First-principles data

When H interstitial in low-density amorphous InGaZnO₄ (5.24 g/cm³) (168-atom supercell, sample 5) is calculated with DFT-r2SCAN (remark: a learned potential made the glass; the activation energy is too high, to judge by measurements), the long-range migration barrier from the deepest site (charge +1) is 1.24 eV.